DFT results

Task: estimate the r2SCAN+U with 0 eV on Fe result for FeWO4 [P-1] (u: Fe 0).
Answer: overpotential for the oxygen evolution reaction (OER) 0.51 V, ΔG_O* − ΔG_OH* 1.74 eV and OH adsorption free energy 0.24 eV